Simulation summary

Pca2_1 Hf0.5Zr0.5O2(111) ferroelectric capacitor with Rh(111) electrodes under short-circuit boundary conditions, 6 cation planes thick, ordered alloy, fcc Rh strained to fit the film, abrupt single-domain model, polarization counted from cubic fluorite, with 1/2 N added for each outermost cation at its top interface
functional: PBEsol on r²SCAN+rVV10 geometries
remark: not checked against measurements; such voltages were far off in lab checks, mostly with the wrong sign
built-in voltage (top electron barrier minus bottom, at zero displacement field): 0.34 V

zero-bias MIM junction of FE HfO2(111) (Pca2_1) with Ru(0001) on both sides, 6 cation planes thick, hcp Ru strained to fit the film, abrupt single-domain model, polarization counted from cubic fluorite, with 1/2 H added for each outermost cation at its top interface
functional: LDA on r²SCAN+rVV10 geometries
remark: not checked against measurements; such voltages were far off in lab checks, mostly with the wrong sign
built-in voltage (top electron barrier minus bottom, at zero displacement field): 0.00 V